Relaxed structures from a DFT study of amorphous Ru60Mo15N25; melt-quenched

They can include metastable forms, forms that only their symmetry keeps from distorting, and reference structures, such as a clean host or a free molecule. Many lattices were held, and may come from another functional. Learned potentials proposed many of the starting structures, and made any amorphous part.

A cell of the glass (21 Mo, 35 N and 84 Ru atoms), relaxed in PBEsol with its volume free:
140
Lattice="11.9713 0 0 0 11.9713 0 0 0 11.9713" pbc="T T T"
Mo 6.542 0.091 0.088
Ru 1.615 1.984 0.191
Mo 11.093 9.946 0.405
Ru 7.768 4.885 0.452
N 3.559 11.374 0.497
Ru 8.007 2.236 0.566
Mo 9.081 7.873 0.595
Ru 5.607 3.018 0.775
Mo 11.225 6.211 0.846
Ru 10.827 1.99 0.991
Ru 2.972 9.376 1.027
Ru 8.983 11.904 1.018
Ru 3.897 1.258 1.135
N 1.009 10.182 1.168
Ru 3.135 3.917 1.288
N 9.226 5.929 1.253
Ru 0.524 3.898 1.528
N 7.253 7.823 1.508
Ru 7.462 9.833 1.548
Mo 5.266 8.176 1.643
Ru 0.753 0.104 1.67
N 0.527 7.53 1.687
Ru 5.377 5.405 1.778
Ru 5.023 10.859 1.796
N 3.839 6.728 1.915
Ru 9.825 4.134 1.964
Ru 1.937 6.241 2.006
Ru 6.52 1.235 2.541
Ru 7.17 3.709 2.727
Ru 2.129 2.042 2.784
Mo 0.538 9.171 2.905
Ru 9.866 9.293 2.925
Ru 10.649 11.819 2.896
Ru 9.007 1.893 2.986
Ru 9.587 6.588 3.077
Ru 4.558 2.914 3.196
Ru 2.716 10.655 3.33
Ru 6.901 7.011 3.383
Ru 3.157 8.145 3.372
Ru 8.136 11.228 3.418
N 6.067 11.441 3.449
Ru 11.655 5.177 3.525
Ru 11.463 2.512 3.671
N 5.371 5.781 3.708
Ru 2.347 4.426 3.822
Ru 4.363 0.456 3.906
N 8.527 8.008 3.922
Mo 5.652 9.497 3.982
Ru 0.902 0.13 4.245
Ru 9.269 4.227 4.453
N 1.282 2.013 4.57
N 5.675 3.217 4.78
Ru 1.451 6.743 4.818
Ru 7.488 2.452 5.042
Ru 3.956 6.144 5.003
Ru 11.054 7.894 4.953
Ru 11.206 10.448 5.031
Ru 9.849 0.74 5.075
N 4.312 8.331 5.064
N 0.744 4.939 5.152
Mo 6.566 5.013 5.154
Ru 1.518 9.271 5.206
Mo 8.848 9.45 5.329
N 8.243 11.484 5.419
Ru 8.645 6.714 5.528
N 6.869 9.429 5.58
Ru 3.864 10.377 5.709
Mo 2.832 1.159 5.796
Ru 4.074 3.648 5.808
N 4.644 0.188 5.992
Ru 6.094 7.6 5.961
Ru 10.83 5.468 6.125
Ru 10.488 2.842 6.226
Mo 1.034 3.217 6.177
Mo 6.469 11.293 6.43
N 6.81 1.385 6.522
N 0.287 10.368 6.682
Ru 3.243 7.977 6.793
Mo 0.168 0.564 7.001
Ru 8.605 4.394 7.041
Ru 2.326 5.353 7.126
Ru 9.164 11.439 7.242
N 2.163 0.062 7.301
N 9.577 1.401 7.252
N 6.65 4.765 7.291
N 7.587 7.294 7.347
Ru 0.501 7.391 7.285
Mo 4.839 5.842 7.391
Ru 10.678 9.25 7.351
Mo 2.05 10.043 7.679
Ru 5.203 1.35 7.765
N 1.056 2.337 8.044
Ru 3.044 2.89 7.977
Mo 9.558 6.82 7.987
Ru 7.808 1.805 8.144
N 0.532 5.563 8.072
N 6.545 10.168 8.078
Ru 4.806 9.46 8.233
N 9.077 9.791 8.3
Ru 5.564 3.645 8.457
Ru 10.841 4.512 8.477
Ru 7.117 5.973 8.846
Mo 10.521 2.041 8.878
Ru 7.593 8.614 8.877
N 11.691 0.274 8.965
Ru 2.387 7.191 9.114
Mo 1.909 0.787 9.185
N 3.878 1.042 9.227
Ru 10.37 10.831 9.448
Ru 6.517 11.583 9.376
Ru 3.386 4.896 9.494
Ru 4.947 7.306 9.495
Ru 0.526 9.025 9.508
N 1.785 10.597 9.573
Ru 11.933 6.411 9.753
Ru 1.006 3.164 9.851
Ru 10.116 8.326 10.006
Ru 8.628 3.317 10.187
Ru 3.18 9.24 10.265
Ru 6.352 2.079 10.417
Ru 8.605 0.778 10.475
N 7.523 4.861 10.466
Ru 9.402 5.832 10.485
Ru 3.607 2.5 10.556
Ru 4.315 11.751 10.668
Ru 5.535 4.778 10.842
N 7.102 8.679 10.761
Mo 11.666 0.65 10.947
N 10.167 2.201 10.983
Ru 8.332 10.109 11.078
Ru 11.112 4.038 11.305
Ru 5.497 9.549 11.377
N 10.103 11.352 11.43
N 3.504 4.858 11.497
Ru 1.497 5.236 11.482
Mo 1.785 11.105 11.465
Ru 6.554 7.034 11.605
Mo 3.728 6.903 11.724
N 11.013 8.038 11.733
Ru 1.131 7.842 11.753

A cell of the glass (21 Mo, 35 N and 84 Ru atoms), relaxed in PBEsol with its volume free:
140
Lattice="11.9687 0 0 0 11.9687 0 0 0 11.9687" pbc="T T T"
Mo 6.485 0.133 0.026
Ru 1.608 1.969 0.205
Mo 11.074 9.972 0.41
N 3.602 11.399 0.417
Ru 7.724 4.933 0.49
Ru 8.02 2.272 0.572
Mo 9.077 7.9 0.598
Ru 5.603 3.04 0.788
Mo 11.22 6.214 0.842
Ru 10.819 1.995 0.992
Ru 2.982 9.366 1.014
Ru 8.936 11.909 1.026
Ru 3.905 1.265 1.119
N 1.005 10.164 1.175
Ru 3.118 3.9 1.311
N 9.224 5.957 1.252
Ru 0.51 3.89 1.515
N 7.246 7.837 1.505
Ru 7.445 9.844 1.528
Mo 5.257 8.179 1.633
Ru 0.749 0.089 1.68
N 0.525 7.526 1.69
Ru 5.349 5.406 1.8
Ru 5.01 10.873 1.777
Ru 9.798 4.142 1.943
N 3.82 6.739 1.921
Ru 1.923 6.228 2.007
Ru 6.524 1.225 2.516
Ru 7.16 3.707 2.73
Ru 2.136 2.018 2.802
Mo 0.539 9.156 2.916
Ru 9.86 9.299 2.93
Ru 10.636 11.816 2.887
Ru 9.006 1.91 2.994
Ru 9.601 6.581 3.083
Ru 4.556 2.912 3.214
Ru 2.722 10.637 3.317
Ru 6.9 7.006 3.375
Ru 3.158 8.134 3.381
Ru 8.121 11.218 3.424
N 6.064 11.434 3.44
Ru 11.67 5.157 3.519
Ru 11.487 2.485 3.663
N 5.365 5.789 3.723
Ru 2.36 4.417 3.842
Ru 4.355 0.449 3.889
N 8.53 7.995 3.917
Mo 5.649 9.492 3.962
Ru 0.906 0.112 4.258
Ru 9.271 4.224 4.442
N 1.288 1.994 4.589
N 5.688 3.223 4.775
Ru 1.442 6.732 4.819
Ru 7.496 2.453 5.041
Ru 3.956 6.145 5.025
Ru 11.05 7.903 4.969
Ru 9.848 0.742 5.067
N 4.308 8.34 5.077
Ru 11.198 10.453 5.057
N 0.74 4.926 5.159
Mo 6.566 5.013 5.158
Ru 1.516 9.272 5.228
Mo 8.841 9.436 5.332
N 8.237 11.469 5.415
Ru 8.642 6.711 5.53
N 6.858 9.421 5.582
Ru 3.87 10.353 5.724
Mo 2.844 1.151 5.804
Ru 4.086 3.623 5.836
N 4.662 0.172 5.93
Ru 6.092 7.591 5.954
Ru 10.834 5.465 6.11
Ru 10.504 2.838 6.207
Mo 1.049 3.212 6.193
N 6.825 1.364 6.513
Mo 6.481 11.275 6.46
N 0.304 10.349 6.693
Ru 3.274 7.969 6.843
Mo 0.195 0.556 7.005
Ru 8.623 4.38 7.035
Ru 2.344 5.337 7.132
N 9.581 1.386 7.206
Ru 9.19 11.418 7.221
N 2.183 0.056 7.319
N 6.667 4.744 7.29
N 7.592 7.275 7.335
Ru 0.503 7.375 7.289
Mo 4.857 5.826 7.397
Ru 10.689 9.235 7.372
Ru 5.166 1.395 7.645
Mo 2.08 10.039 7.701
Ru 3.036 2.867 8
Mo 9.575 6.799 7.986
Ru 7.834 1.776 8.137
N 1.047 2.323 8.055
N 0.558 5.559 8.09
N 6.58 10.156 8.111
Ru 4.804 9.535 8.294
N 9.086 9.786 8.3
Ru 5.573 3.633 8.46
Ru 10.863 4.495 8.457
Mo 10.512 2.016 8.842
Ru 7.134 5.953 8.837
Ru 7.622 8.582 8.868
N 11.689 0.27 8.968
Ru 2.369 7.158 9.14
Mo 1.913 0.765 9.211
N 3.892 1.152 9.185
Ru 6.508 11.649 9.321
Ru 3.394 4.895 9.491
Ru 4.941 7.323 9.468
Ru 0.515 9.013 9.505
Ru 10.364 10.831 9.45
N 1.751 10.583 9.589
Ru 11.911 6.405 9.758
Ru 0.991 3.138 9.867
Ru 10.104 8.327 10.015
Ru 8.643 3.329 10.163
Ru 3.141 9.207 10.266
Ru 8.595 0.79 10.48
Ru 6.377 2.148 10.45
N 7.534 4.867 10.493
Ru 9.391 5.846 10.5
Ru 4.257 11.729 10.54
Ru 3.626 2.524 10.591
N 7.067 8.695 10.728
Ru 5.543 4.808 10.843
Mo 11.649 0.653 10.949
N 10.17 2.213 10.961
Ru 8.29 10.132 11.042
Ru 11.092 4.044 11.299
Ru 5.492 9.612 11.352
N 10.056 11.363 11.426
N 3.495 4.793 11.494
Ru 1.492 5.23 11.473
Mo 1.787 11.101 11.481
Ru 6.53 7.07 11.599
Mo 3.724 6.851 11.713
N 11.011 8.059 11.745
Ru 1.125 7.833 11.753

A cell of the glass (21 Mo, 35 N and 84 Ru atoms), relaxed in PBEsol with its volume free:
140
Lattice="12.0032 0 0 0 12.0032 0 0 0 12.0032" pbc="T T T"
Ru 9.991 1.698 0.039
Ru 8.688 4.292 0.174
Mo 7.602 7.252 0.25
Ru 2.502 0.894 0.284
Mo 6.015 11.976 0.279
Ru 6.693 2.606 0.819
N 5.391 4.282 0.764
Ru 1.722 4.258 0.896
Ru 4.825 7.784 1.086
Ru 0.123 0.5 1.196
Ru 11.12 3.792 1.238
Ru 7.663 9.781 1.209
Ru 0.042 6.254 1.282
Ru 2.159 8.639 1.349
Ru 10.192 10.718 1.259
Ru 4.207 10.408 1.497
Ru 8.357 0.503 1.629
N 6.3 6.61 1.729
Ru 9.886 8.228 1.827
N 0.124 8.234 1.906
Ru 2.967 6.202 1.996
Ru 4.283 1.009 2.127
N 11.706 2.175 2.147
Ru 6.942 4.779 2.096
Ru 8.916 2.885 2.231
Mo 4.259 3.803 2.392
Ru 1.666 2.196 2.507
Ru 9.507 5.503 2.46
Mo 2.086 11.388 2.605
Ru 6.34 11.486 2.717
Ru 7.682 7.472 2.873
N 11.914 11.28 2.866
Mo 10.699 0.831 3.341
Ru 6.551 2.204 3.347
Ru 0.315 4.857 3.412
Ru 5.101 6.292 3.415
Ru 3.592 8.433 3.4
N 8.901 11.904 3.406
Ru 1.251 7.268 3.536
Mo 5.909 9.142 3.46
Mo 11.736 9.355 3.52
Ru 8.483 9.884 3.6
N 4.6 2.256 3.701
N 8.337 2.479 4.143
N 10.687 5.705 4.116
Ru 4.267 11.113 4.123
N 1.467 3.447 4.216
Ru 2.751 5.05 4.279
N 2.582 0.287 4.397
Mo 9.972 3.884 4.556
Ru 7.325 5.595 4.552
Mo 9.68 7.442 4.588
N 10.104 9.386 4.645
N 11.066 2.173 4.776
Mo 2.931 2.304 4.828
Ru 5.196 4.043 4.782
Ru 0.687 11.816 4.862
Ru 2.055 9.566 5.024
Ru 8.236 0.721 5.144
N 0.489 8.386 5.065
Ru 6.613 10.742 5.358
Ru 7.222 8.131 5.523
Ru 2.896 7.155 5.608
N 5.106 0.045 5.673
Mo 0.217 6.495 5.769
Mo 7.65 3.179 5.936
Ru 0.265 3.323 5.857
Ru 5.32 6.389 6.017
Ru 4.729 8.914 5.992
Ru 9.224 10.487 6.013
Ru 10.639 0.837 6.159
N 5.697 2.875 6.27
N 9.3 4.498 6.323
Mo 3.187 11.647 6.43
N 10.404 7.037 6.479
N 2.941 1.659 6.705
Ru 7.808 5.747 6.943
Mo 6.117 1.054 6.959
N 1.541 7.238 7.134
Ru 1.059 1.084 7.159
Ru 4.103 3.565 7.173
N 0.026 4.761 7.183
Ru 11.826 10.789 7.27
Ru 9.919 2.95 7.439
Mo 2.024 5.186 7.355
N 10.342 9.605 7.361
N 4.085 10.142 7.383
N 4.093 5.586 7.487
Mo 9.083 8.07 7.638
Mo 2.25 9.261 7.631
N 8.054 2.158 7.683
Ru 7.302 10.155 7.692
Ru 8.594 0.285 7.848
Mo 10.337 5.623 7.93
N 1.629 11.22 7.892
Ru 6.559 7.68 7.955
Ru 0.455 3.229 8.457
N 2.528 3.437 8.505
Mo 5.846 5.267 8.48
Ru 3.482 1.489 8.599
N 5.406 0.91 8.783
Ru 7.837 3.763 8.76
Ru 11.003 0.842 8.885
Ru 4.936 9.396 8.958
N 3.154 8.099 9.053
Ru 1.157 7.324 9.2
Ru 9.883 10.301 9.167
Ru 5.513 2.781 9.439
N 11.661 6.071 9.417
Ru 3.601 6.24 9.395
Ru 10.667 7.743 9.639
Ru 0.465 9.672 9.642
Ru 6.455 11.521 9.629
Ru 1.512 0.054 9.687
Ru 8.198 6.361 9.728
Ru 7.549 8.989 9.915
Ru 10.152 3.289 9.959
N 9.479 1.239 10.187
Ru 2.286 4.281 10.237
N 3.154 0.835 10.425
Ru 5.771 7.11 10.442
N 9.476 5.046 10.507
Ru 7.678 1.932 10.618
Ru 3.947 11.117 10.809
Ru 0.275 2.085 10.957
Ru 6.466 4.63 10.953
Ru 11.924 4.823 11.001
Mo 3.36 8.604 10.985
Ru 11.373 11.464 11.066
Ru 8.609 11.532 11.179
N 5.759 1.738 11.289
Ru 1.818 6.551 11.535
Ru 9.439 9.09 11.452
Ru 5.755 9.545 11.458
N 2.042 2.768 11.655
Mo 4.133 2.92 11.683
Ru 10.018 6.528 11.743
Ru 4.079 5.497 11.765
Ru 1.632 10.544 11.843
Ru 11.861 8.571 11.917

A cell of the glass (21 Mo, 35 N and 84 Ru atoms), relaxed in PBEsol with its volume free:
140
Lattice="11.9955 0 0 0 11.9955 0 0 0 11.9955" pbc="T T T"
Ru 9.979 1.688 0.046
Ru 8.659 4.364 0.171
Mo 5.931 11.981 0.236
Mo 7.617 7.219 0.28
Ru 2.508 0.875 0.366
Ru 6.674 2.635 0.834
N 5.405 4.292 0.792
Ru 1.725 4.312 0.962
Ru 4.858 7.848 1.065
Ru 7.582 9.726 1.139
Ru 0.108 0.526 1.196
Ru 11.117 3.839 1.215
Ru 0.088 6.325 1.313
Ru 2.085 8.583 1.379
Ru 10.031 10.847 1.413
Ru 4.077 10.42 1.478
Ru 8.213 0.576 1.616
N 6.32 6.617 1.724
N 0.052 8.326 1.701
Ru 9.833 8.241 1.805
Ru 3.045 6.211 2.026
N 11.668 2.212 2.142
Ru 8.918 2.932 2.189
Ru 6.911 4.765 2.155
Ru 4.133 0.994 2.291
Mo 4.251 3.78 2.367
Ru 9.509 5.569 2.449
Ru 1.647 2.215 2.513
Mo 1.948 11.299 2.591
N 11.703 11.214 2.747
Ru 6.23 11.464 2.656
Ru 7.693 7.504 2.889
N 8.951 11.878 3.291
Mo 10.725 0.89 3.353
Ru 6.658 2.091 3.363
Ru 0.412 4.762 3.397
Ru 5.151 6.365 3.429
Ru 3.55 8.444 3.407
Mo 11.718 9.277 3.433
Mo 5.875 9.144 3.492
Ru 1.32 7.192 3.59
Ru 8.393 9.914 3.584
N 4.738 2.343 3.753
N 10.765 5.671 4.042
N 8.432 2.482 4.134
Ru 4.19 11.057 4.115
N 1.614 3.382 4.326
Ru 2.818 4.992 4.315
N 2.417 0.093 4.457
N 10.045 9.358 4.544
Mo 10.028 3.888 4.561
Ru 7.395 5.647 4.572
Mo 9.726 7.392 4.575
Mo 3.008 2.012 4.657
Ru 5.359 4.074 4.695
N 11.133 2.18 4.822
Ru 0.557 11.685 4.923
N 0.367 8.241 5.003
Ru 1.909 9.451 5.016
Ru 8.275 0.705 5.094
Ru 6.568 10.777 5.362
Ru 7.234 8.18 5.526
N 4.994 0.014 5.695
Ru 2.879 7.101 5.656
Mo 0.225 6.378 5.799
Mo 7.686 3.165 5.913
Ru 0.321 3.343 5.89
Ru 4.722 8.878 5.939
Ru 5.348 6.391 6.038
Ru 9.19 10.452 5.961
Ru 10.609 0.83 6.175
N 5.719 2.904 6.235
N 9.32 4.475 6.33
Mo 3.083 11.591 6.443
N 10.403 6.97 6.478
N 2.919 1.646 6.683
Mo 6.111 1.068 6.863
Ru 7.823 5.745 6.961
Ru 4.09 3.52 7.127
Ru 1.035 1.089 7.185
N 1.495 7.214 7.159
N 0.034 4.722 7.27
N 10.332 9.585 7.302
N 4.041 10.09 7.306
Ru 11.786 10.795 7.254
Ru 9.978 2.958 7.477
Mo 2.035 5.17 7.45
N 4.106 5.551 7.49
Mo 9.091 8.054 7.612
Mo 2.224 9.195 7.601
N 8.121 2.169 7.662
Ru 7.306 10.109 7.679
Ru 8.573 0.272 7.773
Mo 10.33 5.606 7.977
Ru 6.592 7.68 7.994
N 1.558 11.148 8.035
Ru 0.49 3.196 8.511
N 2.578 3.409 8.528
Mo 5.847 5.266 8.485
Ru 3.545 1.385 8.554
N 5.498 0.914 8.714
Ru 7.854 3.761 8.741
Ru 4.889 9.361 8.885
Ru 10.96 0.807 8.957
N 3.171 8.073 9.042
Ru 9.83 10.329 9.092
Ru 1.162 7.38 9.278
Ru 5.512 2.784 9.402
N 11.657 6.131 9.429
Ru 3.606 6.232 9.413
Ru 0.512 9.783 9.529
Ru 10.638 7.798 9.601
Ru 6.481 11.492 9.58
Ru 1.493 0.251 9.788
Ru 8.211 6.374 9.752
Ru 10.161 3.319 9.997
Ru 7.577 8.979 10.047
N 9.431 1.163 10.228
Ru 2.308 4.259 10.264
N 3.219 1.094 10.503
N 9.513 5.081 10.527
Ru 5.796 7.109 10.451
Ru 3.953 11.288 10.485
Ru 7.68 1.979 10.615
Ru 6.469 4.607 10.925
Mo 3.314 8.695 10.95
Ru 0.264 2.196 11.009
Ru 11.951 4.888 11.007
Ru 11.278 11.243 11.161
Ru 8.576 11.539 11.167
N 5.773 1.763 11.27
Ru 5.618 9.634 11.363
Ru 9.581 9.214 11.456
Mo 4.094 2.87 11.641
Ru 1.902 6.535 11.553
Ru 10.039 6.596 11.736
Ru 0.023 8.533 11.678
N 2.01 2.791 11.781
Ru 4.131 5.484 11.769
Ru 1.74 10.548 11.781

A cell of the glass (21 Mo, 35 N and 84 Ru atoms), relaxed in PBEsol with its volume free:
140
Lattice="12.0185 0 0 0 12.0185 0 0 0 12.0185" pbc="T T T"
Mo 3.396 4.332 0.065
Ru 2.559 11.057 0.066
Ru 0.473 0.847 0.219
N 5.664 9.272 0.386
Ru 10.179 9.851 0.407
Ru 6.481 7.39 0.502
N 9.669 11.69 0.545
Ru 7.746 11.919 0.527
Ru 1.821 8.574 0.584
Ru 2.877 1.635 0.702
Ru 6.338 2.2 0.669
Mo 11.973 5.666 0.849
Ru 6.051 4.874 0.916
Ru 3.814 6.896 1.015
Ru 4.893 12.007 1.119
Mo 8.742 5.764 1.197
Ru 11.27 3.038 1.29
Ru 8.678 2.436 1.513
Ru 0.548 10.691 1.633
Ru 4.129 9.588 1.678
N 9.69 4.062 1.797
Ru 1.661 3.813 1.943
Ru 6.819 9.679 1.893
N 6.544 0.65 1.972
N 10.475 6.638 1.971
Ru 11.772 8.242 2.008
N 5.476 6.472 2.066
Ru 9.127 8.2 2.104
Mo 10.432 0.474 2.174
N 6.1 3.385 2.217
Ru 1.753 6.535 2.257
Mo 4.224 2.882 2.574
Ru 2.934 11.727 2.647
Ru 0.838 1.326 2.752
N 8.641 9.995 2.823
Ru 7.454 4.366 3.232
Ru 6.952 7.063 3.155
Ru 1.915 9.046 3.18
N 8.887 1.474 3.342
N 3.893 8.523 3.271
N 11.938 11.579 3.26
Mo 7.81 11.75 3.333
N 4.289 4.616 3.524
Ru 5.161 0.589 3.649
Ru 12.016 4.831 3.626
Ru 4.168 6.542 3.647
Mo 9.869 3.319 3.656
Ru 9.739 6.106 3.712
N 1.46 2.917 3.772
Mo 10.452 10.202 3.807
N 11.972 8.875 3.981
Ru 5.399 10.026 3.993
Ru 2.635 4.348 4.471
N 7.876 5.984 4.487
Ru 7.873 9.301 4.531
Ru 2.797 1.623 4.554
Ru 7.59 2.19 4.747
Ru 1.705 6.89 4.747
Ru 10.036 0.73 5.003
Ru 5.482 4.115 4.976
Mo 0.606 0.013 5.115
Ru 0.024 2.625 5.118
Ru 3.603 8.599 5.193
N 0.161 5.886 5.297
Ru 11.232 7.639 5.491
N 9.67 9.056 5.673
Mo 1.085 9.4 5.698
Mo 3.788 11.428 5.665
Ru 6.637 11.655 5.651
Ru 10.529 4.85 5.816
Ru 5.184 1.797 5.916
Ru 7.86 4.582 6.029
Mo 8.707 7.114 5.982
N 7.134 8.313 6.136
Ru 3.618 6.175 6.331
N 3.321 1.325 6.404
N 7.113 1.458 6.476
Ru 9.492 2.751 6.546
N 5.312 5.265 6.497
Ru 10.671 10.607 6.533
N 1.854 11.098 6.463
Mo 5.604 9.425 6.6
Mo 1.143 5.166 7.058
N 4.245 8.029 7.058
Ru 8.654 0.306 7.208
Ru 11.374 1.071 7.205
Mo 8.311 9.682 7.177
Ru 1.8 2.248 7.373
Ru 4.2 3.808 7.405
N 7.746 6.05 7.453
Ru 2.954 9.529 7.536
N 4.442 10.962 7.688
N 2.37 6.555 7.798
Ru 0.929 7.879 7.775
Ru 10.732 6.329 7.881
Mo 7.095 2.626 8.13
Ru 11.388 3.67 8.11
N 2.411 3.928 8.079
Ru 0.666 10.835 8.105
Ru 4.211 0.982 8.187
Mo 6.016 5.628 8.347
Ru 6.326 11.248 8.369
N 1.054 0.764 8.452
Ru 8.769 4.683 8.587
N 6.951 9.315 8.608
N 5.606 3.781 8.786
Ru 8.444 7.353 8.796
Ru 3.838 7.334 8.887
Ru 10.506 9.046 8.877
N 5.935 1.236 9.142
Ru 9.438 2.151 9.057
Ru 10.158 11.717 9.176
N 11.705 7.417 9.277
Ru 3.817 10.838 9.575
Ru 0.41 5.564 9.721
Ru 11.871 1.605 9.817
Ru 3.049 3.17 9.759
Ru 6.31 8.083 9.983
Ru 1.854 9.207 9.979
Mo 2.251 0.702 10.134
Ru 7.598 0.658 10.081
Mo 8.148 10.13 10.078
Mo 10.036 6.28 10.417
N 10.175 10.204 10.442
Ru 10.698 3.751 10.648
N 2.059 4.716 10.565
Ru 5.456 3.695 10.716
Ru 4.762 1.114 10.785
Ru 7.411 5.736 10.753
Ru 4.887 6.197 10.848
Ru 8.114 3.209 10.94
Mo 0.092 10.752 10.857
Ru 2.322 6.723 10.962
Ru 5.857 10.678 11.05
Ru 4.052 8.69 11.144
Ru 11.811 7.999 11.195
Ru 9.895 1.272 11.421
Ru 1.06 3.32 11.546
N 9.137 4.843 11.474
Ru 8.685 8.045 11.525

A cell of the glass (21 Mo, 35 N and 84 Ru atoms), relaxed in PBEsol with its volume free:
140
Lattice="12.0211 0 0 0 12.0211 0 0 0 12.0211" pbc="T T T"
Mo 3.406 4.328 0.064
Ru 2.571 11.069 0.075
Ru 0.476 0.839 0.208
N 5.664 9.274 0.389
Ru 10.187 9.862 0.413
Ru 6.517 7.404 0.517
N 9.659 11.695 0.547
Ru 7.74 11.938 0.526
Ru 1.81 8.606 0.58
Ru 2.879 1.639 0.703
Ru 6.331 2.206 0.669
Mo 11.97 5.659 0.837
Ru 6.068 4.891 0.93
Ru 3.829 6.949 1.03
Ru 4.896 12.015 1.119
Mo 8.738 5.753 1.182
Ru 11.273 3.029 1.288
Ru 8.671 2.444 1.514
Ru 0.547 10.708 1.644
Ru 4.133 9.59 1.691
N 9.699 4.061 1.791
Ru 1.665 3.807 1.937
Ru 6.809 9.703 1.898
N 6.546 0.658 1.979
N 10.471 6.638 1.957
Ru 9.118 8.182 2.049
Ru 11.768 8.242 2
N 5.477 6.483 2.073
Mo 10.423 0.482 2.17
N 6.107 3.391 2.219
Ru 1.754 6.534 2.221
Mo 4.236 2.879 2.573
Ru 0.841 1.308 2.745
Ru 2.94 11.727 2.657
N 8.632 9.955 2.843
Ru 7.452 4.38 3.243
Ru 6.939 7.098 3.173
Ru 1.906 9.042 3.181
N 3.867 8.505 3.268
N 11.911 11.578 3.277
Mo 7.82 11.746 3.331
N 8.9 1.474 3.352
N 4.298 4.604 3.537
Ru 5.174 0.601 3.647
Ru 12.018 4.823 3.608
Mo 9.866 3.326 3.656
Ru 9.733 6.101 3.696
Ru 4.159 6.528 3.653
N 1.466 2.909 3.756
Mo 10.439 10.188 3.807
N 11.964 8.862 3.985
Ru 5.378 10.04 4.001
Ru 2.634 4.344 4.469
N 7.868 5.999 4.477
Ru 2.796 1.622 4.554
Ru 7.828 9.369 4.571
Ru 7.588 2.184 4.743
Ru 1.704 6.88 4.722
Ru 10.036 0.719 5.01
Ru 5.479 4.126 5.002
Mo 0.61 0.004 5.117
Ru 0.025 2.612 5.094
Ru 3.598 8.595 5.193
N 0.176 5.866 5.287
Ru 11.223 7.609 5.474
N 9.673 9.06 5.672
Mo 1.073 9.386 5.701
Mo 3.79 11.43 5.665
Ru 6.636 11.664 5.657
Ru 10.545 4.846 5.803
Ru 5.181 1.812 5.916
Ru 7.876 4.575 6.003
Mo 8.705 7.119 5.965
N 7.138 8.323 6.154
Ru 3.606 6.189 6.341
N 3.321 1.323 6.402
N 7.112 1.451 6.472
Ru 9.497 2.746 6.547
N 5.292 5.28 6.521
Ru 10.674 10.606 6.545
N 1.858 11.079 6.463
Mo 5.603 9.428 6.601
Mo 1.145 5.163 7.06
N 4.242 8.036 7.07
Ru 8.66 0.306 7.226
Ru 11.385 1.072 7.201
Mo 8.327 9.679 7.197
Ru 1.8 2.247 7.369
Ru 4.188 3.813 7.417
N 7.734 6.031 7.424
Ru 2.953 9.531 7.535
N 4.445 10.964 7.689
N 2.367 6.556 7.817
Ru 0.929 7.876 7.775
Ru 10.735 6.329 7.869
Mo 7.097 2.626 8.116
Ru 11.384 3.673 8.108
N 2.398 3.922 8.093
Ru 0.661 10.837 8.11
Ru 4.211 0.986 8.188
Mo 6.017 5.626 8.36
Ru 6.328 11.252 8.372
N 1.063 0.764 8.453
Ru 8.764 4.681 8.571
N 6.969 9.323 8.631
N 5.607 3.774 8.782
Ru 8.424 7.335 8.767
Ru 3.846 7.335 8.902
Ru 10.5 9.036 8.913
N 5.941 1.235 9.135
Ru 9.441 2.151 9.063
Ru 10.184 11.716 9.177
N 11.705 7.417 9.27
Ru 3.817 10.841 9.577
Ru 0.42 5.575 9.714
Ru 11.875 1.609 9.81
Ru 3.057 3.168 9.769
Ru 6.328 8.093 10.005
Ru 1.857 9.194 9.974
Mo 2.256 0.701 10.14
Ru 7.598 0.669 10.082
Mo 8.157 10.156 10.093
Mo 10.034 6.276 10.386
N 10.186 10.219 10.458
Ru 10.711 3.753 10.649
N 2.067 4.723 10.575
Ru 5.467 3.714 10.716
Ru 4.77 1.123 10.783
Ru 7.417 5.733 10.761
Ru 4.898 6.221 10.884
Mo 0.111 10.73 10.869
Ru 8.116 3.212 10.955
Ru 2.328 6.722 10.998
Ru 4.059 8.706 11.143
Ru 5.859 10.683 11.057
Ru 11.813 7.973 11.203
Ru 9.9 1.273 11.426
Ru 1.062 3.319 11.543
N 9.158 4.842 11.467
Ru 8.724 8.045 11.501
